Calculations on orthorhombic NbRh4Ga3 (space group No. 51) with r²SCAN yield an average interband ε₂ between 800 and 2500 nm of 36.
Calculations on orthorhombic Ag4Ga (space group No. 43) with r²SCAN yield an average interband ε₂ between 800 and 2500 nm of 51.
With r²SCAN, we obtain for tetragonal LaNbPO (space group No. 129) an average interband ε₂ between 800 and 2500 nm of 5.7.
With r²SCAN, we obtain for orthorhombic RuIr2 (space group No. 71) an average interband ε₂ between 800 and 2500 nm of 54.